We ran ωB97M-V//ωB97X-D3(BJ) on the gas-phase ligand exchange MoCl4 + Si2H6 → MoHCl3 + SiH3SiH2Cl (remark: not checked against measurements) and found that its activation enthalpy at 298 K relative to the separated reactants on the triplet surface is 88.7 kJ/mol.
We ran r2SCAN-D4//ωB97X-D3(BJ) on the gas-phase abstraction Cu(acac)2 + CH3 → Cu(CH3C(O)CHC(CH2)O)(acac) + CH4 (acac: acetylacetonate) (remark: the same calculation in ωB97M-V missed its lab check on activation energies) and found that its activation enthalpy at 298 K relative to the separated reactants on the triplet surface is 21.8 kJ/mol.
We ran r2SCAN-D4//ωB97X-D3(BJ) on the gas-phase ligand exchange Pt(MeCp)(CH3)3 + Zn(C2H5)2 → Pt(C2H5)(MeCp)(CH3)2 + Zn(C2H5)(CH3) (remark: not checked against measurements; a far lower saddle may exist) and found that its ΔH‡ (298 K, singlet path, vs. separated reactants) is 145.4 kJ/mol.
We ran PBE0-D3(BJ)//ωB97X-D3(BJ) on the gas-phase abstraction SiCl(CH3)3 + H → Si(CH3)3 + HCl (remark: the same calculation in ωB97M-V missed its lab check on activation energies) and found that its ΔH‡ (298 K, doublet path, vs. separated reactants) is 69.4 kJ/mol.
When the gas-phase reaction Cu(iPr-amd)2 + H2O → Cu(OH)(iPr-amd) + HiPr-amd (iPr-amd: N,N'-diisopropylacetamidinato) is calculated with r2SCAN-D4//ωB97M-V (remark: not checked against measurements; the saddle lies below the separated products; the reactants first form a complex; the barrier from the reactants' complex may be much higher), the one-step enthalpic barrier at 298 K, measured from the isolated reactants is -49.6 kJ/mol.
We ran r2SCAN-D4//ωB97X-D3(BJ) on the gas-phase abstraction RhCl(CO)2 + CH3 → Rh(CO)2 + CH3Cl (remark: the same calculation in ωB97M-V missed its lab check on activation energies; the saddle lies below the separated products) and found that its ΔH‡ (298 K, doublet path, vs. separated reactants) is 27.6 kJ/mol.
We ran r2SCAN+rVV10//PBE0-D3(BJ) on the gas-phase reaction tmeda → CH3N(CH3)CHCH2 + HN(CH3)2 (tmeda: tetramethylethylenediamine) (remark: the same calculation in ωB97M-V missed its lab check on main-group barriers) and found that its single-step activation enthalpy at 298 K is 249.7 kJ/mol.
We ran rev-vdW-DF2//PBE0-D3(BJ) on the gas-phase reaction SiI3N(C(CH3)(NCH3))(CH3) → CH3NC(CH3)NCH2 + SiHI3 (remark: the same calculation in ωB97M-V missed its lab check on main-group barriers) and found that its single-step activation enthalpy at 298 K is 206.5 kJ/mol.
When the gas-phase reaction SnCl4 + NH3 → SnCl3(NH2) + HCl is calculated with PBE0-D3(BJ) (remark: not checked against measurements; the saddle lies below the separated products; the barrier from the reactants' complex may be much higher), the one-step enthalpic barrier at 298 K, measured from the isolated reactants is 50.5 kJ/mol and the activation entropy at 298 K and 1 bar for a single step, relative to separated reactants is -132 J/(mol K).
We ran optB88-vdW//PBE0-D3(BJ) on the gas-phase reaction Al(iPr-amd)I2 → Al(CH3)I2 + CH3CH(CH3)NCNCH(CH3)CH3 (iPr-amd: N,N'-diisopropylacetamidinate) (remark: the same calculation in ωB97M-V missed its lab check on main-group barriers; the saddle lies below the separated products; a bond opens before this saddle, over an unknown barrier) and found that its single-step activation enthalpy at 298 K is 228.8 kJ/mol.
When the gas-phase ligand-exchange reaction In(CH₃)₃ + Si₂H₆ → InH(CH₃)₂ + CH₃SiH₂SiH₃ is calculated with r2SCAN-D4//ωB97X-D3(BJ) (remark: not checked against measurements), the ΔH‡ (298 K, singlet path, vs. separated reactants) is 105.8 kJ/mol.
We ran ωB97M-V//PBE0-D3(BJ) on the gas-phase reaction Zn(OEt)2 + NH3 → Zn(NH2)(OEt) + EtOH (remark: not checked against measurements; the saddle lies below the separated products; the reactants first form a complex; the barrier from the reactants' complex may be much higher) and found that its one-step enthalpic barrier at 298 K, measured from the isolated reactants is -5.6 kJ/mol, its Gibbs free energy of activation at 298 K and 1 bar (one step, relative to separated reactants) is 40 kJ/mol, its Gibbs free energy of activation at 500 K and 1 bar (one step, relative to separated reactants) is 71 kJ/mol and its Gibbs free energy of activation at 700 K and 1 bar (one step, relative to separated reactants) is 101 kJ/mol.
When the gas-phase reaction Hf(OEt)4 + HF → HfF(OEt)3 + EtOH is calculated with ωB97M-V//PBE0-D3(BJ) (remark: not checked against measurements; the reactants first form a complex; the barrier from the reactants' complex may be much higher), the one-step enthalpic barrier at 298 K, measured from the isolated reactants is -44.9 kJ/mol, the Gibbs free energy of activation at 298 K and 1 bar (one step, relative to separated reactants) is 5 kJ/mol, the Gibbs free energy of activation at 500 K and 1 bar (one step, relative to separated reactants) is 39 kJ/mol and the Gibbs free energy of activation at 700 K and 1 bar (one step, relative to separated reactants) is 74 kJ/mol.
When the gas-phase reaction Al(CH3CH2CH2CH2)(CH3)2 → Al(C2H5)(CH3)2 + C2H4 is calculated with r2SCAN-D4//PBE0-D3(BJ) (remark: the same calculation in ωB97M-V missed its lab check on main-group barriers), the single-step activation enthalpy at 298 K is 142.0 kJ/mol.
We ran PBE0-D3(BJ) on the gas-phase reaction ZrCl3(NMe2) → ZrHCl3 + MeN=CH2 (remark: not checked against measurements; the saddle lies below the separated products) and found that its single-step enthalpy barrier at 298 K is 191.6 kJ/mol and its single-step entropy of activation, ΔS‡, at 298 K and 1 bar is -6 J/(mol K).
We ran PBE0-D3(BJ) on the gas-phase reaction Ga(nPr)Cl2 → GaHCl2 + propene (remark: the same calculation in ωB97M-V missed its lab check) and found that its single-step enthalpy barrier at 298 K is 173.5 kJ/mol and its single-step entropy of activation, ΔS‡, at 298 K and 1 bar is -16 J/(mol K).
When the gas-phase reaction Pt(MeCp)Me3 + HF → Pt(MeCp)Me2F + CH4 is calculated with r2SCAN-D4//PBE0-D3(BJ) (remark: not checked against measurements; the barrier from the reactants' complex may be much higher), the one-step enthalpic barrier at 298 K, measured from the isolated reactants is 110.2 kJ/mol.
When the gas-phase reaction Al(dmap)Cl2 → AlHCl2 + CH3N(CH3)CH2C(CH3)O (dmap: 1-dimethylamino-2-propoxide) is calculated with ωB97M(2)//PBE0-D3(BJ) (remark: the same calculation in ωB97M-V missed its lab check on main-group barriers; the saddle lies below the separated products), the single-step activation enthalpy at 298 K is 250.5 kJ/mol.
When the gas-phase ligand exchange Pt(MeCp)(CH3)3 + SiH2Cl2 → PtH(MeCp)(CH3)2 + SiHCl2CH3 is calculated with PW6B95-D3(BJ)//ωB97X-D3(BJ) (remark: not checked against measurements; part of the path wasn't followed, so the barrier may be higher), the ΔH‡ (298 K, singlet path, vs. separated reactants) is 144.9 kJ/mol.
When the gas-phase reaction CoCp(CO) + Si(OH)(CH3)(OSiH3)2 → CoH(OSi(CH3)(OSiH3)2)Cp(CO) (second reactant: a molecular model of a silanol beside a methyl; surface modeled: a low-k organosilicate) is calculated with r2SCAN-D4//ωB97X-D3(BJ) (remark: not checked against measurements), the activation enthalpy at 298 K relative to the separated reactants on the triplet surface is 88.3 kJ/mol.
We ran CCSD(T)//PBE0-D3(BJ) on the gas-phase reaction Ga(tBu)3 + H2O → Ga(tBu)2(OH) + isobutane (remark: not checked against measurements; the barrier from the reactants' complex may be much higher) and found that its one-step enthalpic barrier at 298 K, measured from the isolated reactants is 43.5 kJ/mol.
When the gas-phase reaction ZnEtCl → ZnHCl + C2H4 is calculated with r2SCAN-D4//PBE0-D3(BJ) (remark: not checked against measurements), the single-step enthalpy barrier at 298 K is 204.0 kJ/mol.
When the gas-phase oxidative addition MoCp(CO)(NO) + CH3OH → MoH(CH3O)Cp(CO)(NO) is calculated with PW6B95-D3(BJ)//ωB97X-D3(BJ) (ωB97X-V for some structures) (remark: the same calculation in ωB97M-V missed its lab check on activation energies), the ΔH‡ (298 K, singlet path, vs. separated reactants) is -3.4 kJ/mol.
When the protolytic elimination of HCl from TaCl₅ + HI to form TaCl₄I in the gas phase is calculated with ωB97M-V//ωB97X-D3(BJ) (remark: this method missed its lab check on activation energies), the ΔH‡ (298 K, singlet path, vs. separated reactants) is 30.6 kJ/mol.